BaCaZn in P4/mmm, no. 123
functional: OFR2
theoretical energy band gap: 0.00 eV

Cu2PtZr in Cmcm, no. 63
functional: GGA-PBEsol
E_f: -0.48 eV/atom

ordered Mg2Ta0.5Nb0.5N3 in C2, no. 5
functional: HSE06
V/N: 12.2 Å^3/atom

ordered SnS0.375Se0.125Te0.5 in R-3m, no. 166
functional: PET-OMat-S (machine-learned potential)
E_f: -0.35 eV/atom

Cd2MgHg2ZnS6 in Cm, -3% biaxial strain in the (001) plane, other dimensions held
functional: r²SCAN
mean nearest-neighbor separation: 2.407 Å
shortest center-to-vertex distance in the Hg coordination polyhedron: 2.486 Å
maximum first-shell bond length around mercury: 2.529 Å

Ag2Y in I4/mmm, no. 139
functional: PET-OMAD-S (machine-learned potential)
remark: without LO-TO splitting
ω_max(Γ): 177 1/cm

AuBr2Cs2IRb2 in Cmmm, no. 65
functional: r²SCAN
highest Γ-point phonon frequency of the simulation cell: 81.82 1/cm
ΔE_mix vs. Cmmm Cs2Rb2AuBr3 and Cmmm Cs2Rb2AuI3: 9.843 meV/atom

TaNb3Mo3Al in R3
functional: HSE06
remark: doubtful: it includes the strain energy of another functional's geometry
E_f: -0.14 eV/atom